Calculated properties

Q: What does optB86b-vdW give for CaRbSbBr6 [P312]?
A: The cell volume per atom is 37.5 Å^3/atom.

Q: What does PET-MAD-S 1.6 (machine-learned potential) give for Sr2RuGa intermetallic [R3m] (-0.75% biaxial strain parallel to (0001))?
A: The softest optical mode frequency at q = 0 (negative if unstable) is 74.06 cm⁻¹.

Q: What does OFR2 give for V2Cu intermetallic [P21/m]?
A: The density of electronic states g(E) within roughly 0.2 eV on either side of the Fermi level is 1.053 states/eV per atom.

Q: What does PBEsol give for Hg2Be2STe3 [Pmm2] (-2% biaxial strain parallel to (001))?
A: The cell volume per atom is 25.0 Å^3/atom.

Task: estimate the PBEsol result for CaCu2Sn2 [C2/m].
Answer: E_form -0.36 eV atom⁻¹

Task: estimate the PET-OMat-S (machine-learned potential) result for Ti2GeSi2 [Immm].
Answer: polycrystalline shear modulus in the Voigt-Reuss-Hill approximation 80.65 GPa, E_VRH 198.0 GPa, Poisson's ratio from the Hill-averaged bulk and shear moduli 0.227, polycrystalline longitudinal elastic wave velocity vl 6.897 km s⁻¹, aggregate shear-wave velocity VS 4.097 km s⁻¹ and Debye characteristic temperature from elastic data 541.5 K

Q: What does r²SCAN give for Hf2TiGeO8 [Cmm2] (remark: without LO-TO splitting)?
A: The maximum zone-center phonon frequency (no LO-TO splitting) is 817 cm⁻¹.

Task: estimate the GFN1-xTB (tight binding) result for Al5P3As2 [I-4m2].
Answer: C44 45.02 GPa, Poisson's ratio from the Hill-averaged bulk and shear moduli 0.286, empirical Vickers hardness estimate 5.191 GPa, polycrystalline longitudinal elastic wave velocity vl 6.266 km s⁻¹, aggregate shear-wave velocity VS 3.430 km s⁻¹ and Debye characteristic temperature from elastic data 409.7 K

Q: What does SCAN+rVV10 give for the cesium rubidium thallium chloride Cs2RbTlCl4 [I4/mmm] (+1% [001] uniaxial strain)?
A: The strain-induced change in total energy is 0.372 meV atom⁻¹ and the stress along the uniaxial loading direction (positive for tension) is 0.409 GPa.

Task: estimate the MS1 result for FrInTe2 [P63/mmc].
Answer: me* 0.31 m₀

Q: What does DD-r2SCANH give for nitrosyl fluoride [P212121] (external pressure of 3 GPa) (remark: doubtful: the cells may differ in a second way, such as a distortion that only some of them made, so their differences needn't come from the stated change)?
A: The theoretical electronic band gap is 5.97 eV.

Q: What does HSE12 give for TeS3 [R-3c]?
A: The density of electronic states g(E) within roughly 0.2 eV on either side of the Fermi level is 0.294 states/eV per atom.